Simulation summary

compound	symmetry	functional	electron m* (∥ a) [m₀]	electron effective mass along the c axis [m₀]	electron effective mass m_e* along the b direction [m₀]
AgBiSBr₂	Cmcm	r²SCAN+rVV10	0.18	0.32	3.1